Computed values

AlCu₂S₃ (1 3 3̄) surface (Cc, monoclinic) by DFT-r2SCAN → specific surface energy 0.63 J/m^2
Sr₂OCN₂ (R3̄m, rhombohedral) by rev-vdW-DF2 → E_form -1.58 eV atom⁻¹